{"compound": "interstitial H in a non-crystalline In-Ga-Zn mixed oxide (In:Ga:Zn = 3:2:1 by moles of metal)", "system": "simulation cell of 174 atoms, sample ID 8", "method": "HISS", "remark": "a learned potential made the glass; not checked against measurements", "transition level below conduction band (+1/-1, between each charge's most stable site, counting only the hydride at -1) [eV]": -0.30, "transition level below conduction band (+1/-1, between each charge's most stable site) [eV]": -0.13}